{"compound": "Al1 F5 K1 Rb1", "space_group": "Pmmm, no. 47", "method": "DFT-PBEsol", "cell volume per atom [Å3/atom]": 17.0}
{"compound": "Ag2 Hg1 La1 Si1", "space_group": "I4mm, no. 107", "method": "DFT-HSE06", "cell volume per atom [Å3/atom]": 22.2}